{"compound": "AlN(0001), with OH on three in four of the top Al atoms and H2O on the rest", "system": "N atom (bonded to 2 C and Hf; accepting an H bond from O; one of 3 alike) of intact adsorbed Hf(NMe2)4, coverage 1.00 per nm²", "method": "r2SCAN ΔSCF on r2SCAN+rVV10 geometries", "remark": "its lab check passed, but had no case like this; the slab has an unscreened polarization field; the surface is metastable, as it has a lower form; at best metastable, as a reacted form is lower", "relaxation contribution to the N 1s chemical shift with respect to the substrate peak [eV]": 0.53}